crystal  case  functional  magnetization integrated over the atomic spheres of the AlF at 12.57 fs [Bohr magnetons]  magnetization integrated over the atomic spheres of the AlF at 25 fs [Bohr magnetons]  magnetization integrated over the atomic spheres of the AlF at 38.59 fs [Bohr magnetons]  magnetization integrated over the atomic spheres of the AlF at 59.81 fs [Bohr magnetons]  magnetization integrated over the atomic spheres of the AlF at 88.81 fs [Bohr magnetons]  magnetization integrated over the atomic spheres of the AlF at 118.23 fs [Bohr magnetons]
(111) surface of aluminum, initially bare, with 4.8 fluorine atoms added per square nanometer  recoil ejection of AlF from the surface, single trajectory, E$_{recoil}$ = 5.486 eV, whole-group kick of AlF (shared ligands counted) outward along the surface normal, 8 Al-Al + 1 F-Al anchoring bonds, Al depth 4.36 Å below the highest atom, 0.83 nm² cell at 0 K  r2SCAN molecular dynamics  0.00  0.00  0.00  0.00  0.00  0.05